formula & space group & system & functional & remark & result \\
\hline
Co2Sn3Te3 & R-3 & (01-12) surface, ending in 2 Sn over 2 Te & DFT (r2SCAN) & - & electron work function 4.57 eV \\
HfZrO4 & Pc & Mg on Hf's site, an ordered alloy & hybrid DFT (HSE06) & the host may rearrange around Mg_Hf(0) & spin magnetic moment in the 0 charge state 0 Bohr magnetons \\
PbₓMg₁₋ₓSe (x = 0.378) & Fm3̄m, cubic & random solid solution & r²SCAN+rVV10 & - & ΔE_mix 64.2 meV atom⁻¹; regular solution parameter Ω 0.546 eV per shared site; ρ 6.02 g/cm^3; relative volume deviation from Vegard's law 1.9 % \\
Sr6Y2Ga4O15 & C2 & Mg on Ga's site, site 4c at 0.19 0.07 0.76 & r²SCAN with HSE06 band edges & - & (+/2+) double donor level above the valence band 0.81 eV; (+/2+) double donor level below the conduction band 4.42 eV; (0/+) donor level above the valence band 0.82 eV; (0/+) donor level below the conduction band 4.41 eV; (−/0) acceptor level above the valence band 1.04 eV; (−/0) acceptor level below the conduction band 4.19 eV \\
Ga₇AlO₁₂ & P1̄, triclinic & Ga vacancy, 2i Wyckoff site with reduced coordinates (0.09, 0.09, 0.7) & r²SCAN with HSE06 band edges & - & unpaired-electron count n_unp at a net charge of -2 1; unpaired-electron count n_unp at a net charge of -3 0.00 \\
TbPO4 & I41/amd & Mg on Tb's site & r²SCAN with HSE06 band edges & further charges may be stable & N_unpaired (excluding 4f, q = 0) 1; N_unpaired (excluding 4f, q = -1) 0.00 \\
BaPbF₆ & R3̄, rhombohedral & interstitial F & r²SCAN with HSE06 band edges & - & (0/+) donor level above the valence band 1.67 eV; (0/+) donor level below the conduction band 3.70 eV; (−/0) acceptor level above the valence band 2.55 eV; (−/0) acceptor level below the conduction band 2.82 eV \\
tetragonal Sr₂ZnMoO₆ & - & Al substitutional on Zn & r²SCAN with HSE06 band edges & further charges may be stable & E_ZPL (hole capture, initial charge 0) 3.11 eV; relaxation energy E_rel (hole capture, initial charge 0) 0.75 eV; average vibrational quantum for hole capture by a center of charge 0 75 meV; HR factor S, lower limit (h⁺ capture, charge state 0) 10.0; classical hole capture barrier from the configuration coordinate diagram (initial charge 0) 1.88 eV; emission maximum assuming radiative hole capture by a center of charge 0 2.37 eV \\
CuPt₃O₈ & R3̄m, rhombohedral & - & r²SCAN+rVV10 & - & E_f -0.53 eV/atom \\
Nb₅MoSn₂ & P4̄m2, tetragonal & (001) slab, top layer a half-occupied layer of Nb, then Nb₂Sn & DFT (r2SCAN) & - & mean in-plane tensile surface stress 1.8 N/m \\
BaBiO₂Cl & Cmcm, orthorhombic & (101) slab, top layer O, then BaBiCl, from the bulk band edges & DFT (r2SCAN) & - & electron affinity (EA) 1.41 eV \\
SrW₂O₆ & C2/m, monoclinic & (021) slab, top layer O, then O and W & r²SCAN+U & - & computed electronic band gap of the surface 1.70 eV \\
YO(NO₃) & Pcca, orthorhombic & (010) slab, top layer O, then N, from the bulk band edges & hybrid DFT (HSE06) & - & ionization energy 8.99 eV \\
Sr(SCN)₂ & C2/c, monoclinic & Sr vacancy, in equilibrium with the host's decomposition products & r²SCAN with HSE06 band edges & further charges may be stable & formation energy with the Fermi level at midgap 1.34 eV \\
SrNdCuS₃ & Pnma, orthorhombic & (100) slab, top layer S, then Nd and S & DFT (r2SCAN) & - & surface energy σ 0.73 J m⁻² \\
GaN & - & C substitutional on Ga adjacent to a Sn substitutional on Ga & DFT (r2SCAN) & - & complex binding energy (> 0 is attractive) for C_Ga⁺ + Sn_Ga⁺ -> (C_Ga-Sn_Ga)²⁺ -0.33 eV \\